Crystal, Case, Method, Remark, ΔE_TS (vs. separated reactants) [eV], Barrier height measured from the adsorbed state [eV], "Transition-state energy difference between the inhibited and uninhibited surfaces (inhibited − uninhibited, each at its best site) [eV]"
bare (100) face of TiN, "reaction Mo(CO)6 → Mo(CO)5* + CO* at a full inhibitor layer of methanethiol (bound by MeSH → CH3S* + ½ H2; 6.2 per nm²), 1.78 nm² cell", r²SCAN+rVV10, "not checked against measurements; from a constrained structure, not a true saddle", 2.73, 3.15, 3.81
bare Ru(0001), "reaction TaCl5 → TaCl4* + Cl* at a full inhibitor layer of (dimethylamino)trimethylsilane (bound by SiMe3(NMe2) → SiC5H14N* + ½ H2; 1.9 per nm²), less one molecule per cell,, 1.57 nm² cell", optB88-vdW//r²SCAN+rVV10, not checked against measurements; an unconfirmed saddle, -3.48, 0.19, -0.26